- amorphous InGaZnO4, O atom (bonded to 1 In, 2 Ga and 1 Zn; 3.15 Å from the defect) at interstitial H (charge -1; as a hydroxyl; nearest metals Zn at 2.3 Å, Ga at 2.5 Å, Zn at 2.8 Å, Ga at 2.9 Å and Ga at 3.2 Å): HSE06 on r2SCAN geometries (remark: such values missed their lab check; a learned potential made the glass; it may ionize in a larger cell; metals trap two of the electrons, and in HSE06 such forms are almost never as stable as charge +1; includes a lasting rearrangement of the glass) ¹⁷O quadrupole coupling constant (C_Q) 3.67 MHz
- amorphous 1:1:4 indium-gallium-zinc oxide, O atom (bonded to 1 Ga and 2 Zn; to 1 In, 1 Ga and 2 Zn without the defect; 2.91 Å from the defect) at interstitial H (charge -1; as H on metal; nearest metals In at 1.8 Å, In at 2.0 Å, Zn at 3.0 Å, Zn at 3.0 Å and Zn at 3.2 Å): HSE06 on r2SCAN geometries (remark: such values missed their lab check; a learned potential made the glass; usually not the lowest form at this charge; includes a lasting rearrangement of the glass) ¹⁷O quadrupole coupling constant (C_Q) 3.57 MHz
- amorphous 1:1:2 indium-gallium-zinc oxide, O atom (bonded to 1 Ga and 2 Zn; 1.95 Å from the defect) at interstitial H (charge +1; as a hydroxyl; nearest metals Zn at 2.2 Å, Zn at 2.5 Å, Zn at 2.5 Å, In at 2.7 Å and Zn at 3.1 Å): HSE06 on r2SCAN geometries (remark: such values missed their lab check; a learned potential made the glass) ¹⁷O quadrupole coupling constant (C_Q) 4.14 MHz
- amorphous Ga-Zn oxide (Ga:Zn = 1:2), O atom (bonded to 3 Zn; 3.95 Å from the defect) at interstitial H (charge +1; as a hydroxyl; nearest metals Zn at 2.5 Å, Zn at 2.5 Å, Zn at 2.7 Å, Zn at 2.9 Å and Zn at 3.2 Å): LAK on r2SCAN geometries (remark: such values missed their lab check; a learned potential made the glass; includes a lasting rearrangement of the glass) ¹⁷O quadrupole coupling constant (C_Q) 3.61 MHz
- amorphous 2:1:1 indium-gallium-zinc oxide, O atom (bonded to 1 In, 1 Ga and 1 Zn; 3.08 Å from the defect) at interstitial H (charge -1; as H on metal; nearest metals Zn at 1.5 Å, Ga at 2.1 Å, In at 2.6 Å, In at 3.2 Å and Ga at 3.5 Å): HSE06 on r2SCAN geometries (remark: such values missed their lab check; a learned potential made the glass; usually not the lowest form at this charge; the sign means little, as η is near 1) ¹⁷O quadrupole coupling constant (C_Q) -2.51 MHz
- amorphous In-Ga-Zn oxide (In:Ga:Zn = 1:3:2), O atom (bonded to 3 Ga; 3.47 Å from the defect) at interstitial H (charge -1; as a hydroxyl; nearest metals Ga at 2.4 Å, Zn at 2.6 Å, In at 2.9 Å, Zn at 3.0 Å and Zn at 3.0 Å): LAK on r2SCAN geometries (remark: such values missed their lab check; a learned potential made the glass; metals trap two of the electrons, and in HSE06 such forms are almost never as stable as charge +1; includes a lasting rearrangement of the glass) ¹⁷O quadrupole coupling constant (C_Q) 5.64 MHz
- am-In2O3, O atom (bonded to 4 In; 3.45 Å from the defect) at an O vacancy holding one H (charge -1; as H on metal; the missing O was bonded to 3 In; nearest metals In at 1.4 Å, In at 1.9 Å, In at 2.3 Å, In at 3.1 Å and In at 3.8 Å): HSE06 on r2SCAN geometries (remark: such values missed their lab check; a learned potential made the glass; metals trap two of the electrons, and in HSE06 such forms are almost never as stable as charge +1) ¹⁷O quadrupole coupling constant (C_Q) 3.88 MHz
- Ga-Zn-O in the amorphous phase (Ga:Zn at. ratio 1:5), O atom (bonded to 4 Zn at 1.91 to 2.00 Å), quenched sample no. 1, free of defects: LAK on r2SCAN geometries (remark: such values missed their lab check; a learned potential made the glass) ¹⁷O quadrupole coupling constant (C_Q) 1.38 MHz
- amorphous 1:2:1 indium-gallium-zinc oxide, O atom (bonded to 1 In, 1 Ga and 2 Zn at 1.95 to 2.10 Å), quenched sample no. 2, free of defects: DFT-r2SCAN (remark: such values missed their lab check; a learned potential made the glass) ¹⁷O quadrupole coupling constant (C_Q) 3.97 MHz, ηQ 0.28
- amorphous 2:2:1 indium-gallium-zinc oxide, O atom (bonded to 1 In, 1 Ga and 2 Zn; 2.73 Å from the defect) at interstitial H (charge +1; as a hydroxyl; nearest metals Ga at 2.4 Å, Ga at 2.4 Å, In at 2.9 Å, In at 3.1 Å and Ga at 3.1 Å): DFT-r2SCAN (remark: such values missed their lab check; a learned potential made the glass) ¹⁷O quadrupole coupling constant (C_Q) 3.31 MHz, ηQ 0.53
- amorphous In-Ga-Zn oxide (In:Ga:Zn = 5:1:3), O atom (bonded to 2 In, 1 Ga and 1 Zn; 3.87 Å from the defect) at interstitial H (charge +1; as a hydroxyl; nearest metals Zn at 2.3 Å, In at 2.6 Å, In at 2.7 Å, In at 2.7 Å and Zn at 3.0 Å): LAK on r2SCAN geometries (remark: such values missed their lab check; a learned potential made the glass) ¹⁷O quadrupole coupling constant (C_Q) 1.09 MHz
- In-Ga-O in the amorphous phase (In:Ga at. ratio 3:1), O atom (bonded to 2 In and 1 Ga; 2.65 Å from the defect) at an O vacancy holding two H (charge 0; as two H on metals; the missing O was bonded to 2 In and 2 Ga; nearest metals Ga at 2.1 Å, In at 2.1 Å, Ga at 2.2 Å, In at 2.5 Å and Ga at 3.3 Å): DFT-r2SCAN (remark: such values missed their lab check; a learned potential made the glass) ¹⁷O quadrupole coupling constant (C_Q) 5.45 MHz, ηQ 0.45
- In-Zn-O in the amorphous phase (In:Zn at. ratio 5:1), O atom (bonded to 3 In at 2.05 to 2.17 Å), quenched sample no. 2, free of defects: r2SCAN with semicore states (remark: such values missed their lab check; a learned potential made the glass) ¹⁷O quadrupole coupling constant (C_Q) 5.25 MHz
- amorphous Ga2O3, O atom (bonded to 4 Ga; 3.54 Å from the defect) at interstitial H (charge +1; as a hydroxyl; nearest metals Ga at 2.4 Å, Ga at 2.6 Å, Ga at 2.6 Å, Ga at 3.1 Å and Ga at 3.4 Å): LAK on r2SCAN geometries (remark: such values missed their lab check; a learned potential made the glass; includes a lasting rearrangement of the glass) ¹⁷O quadrupole coupling constant (C_Q) -1.62 MHz
- amorphous In-Ga-Zn oxide (In:Ga:Zn = 3:1:2), O atom (bonded to 3 In; 3.53 Å from the defect) at interstitial H (charge -1; as H on metal; nearest metals Zn at 1.7 Å, Zn at 1.7 Å, In at 3.0 Å, In at 3.2 Å and Ga at 3.3 Å): DFT-r2SCAN (remark: such values missed their lab check; a learned potential made the glass; the structure isn't a minimum in HSE06; usually not the lowest form at this charge; includes a lasting rearrangement of the glass) ¹⁷O quadrupole coupling constant (C_Q) 5.98 MHz, ηQ 0.50
- In-Zn-O in the amorphous phase (In:Zn at. ratio 1:5), O atom (bonded to 4 Zn at 1.94 to 2.01 Å), quenched sample no. 1, free of defects: LAK on r2SCAN geometries (remark: such values missed their lab check; a learned potential made the glass) ¹⁷O quadrupole coupling constant (C_Q) -1.73 MHz
- amorphous 2:1:3 indium-gallium-zinc oxide, O atom (bonded to 2 Ga and 2 Zn at 1.93 to 2.19 Å), quenched sample no. 2, free of defects: r2SCAN with semicore states (remark: such values missed their lab check; a learned potential made the glass) ¹⁷O quadrupole coupling constant (C_Q) 3.50 MHz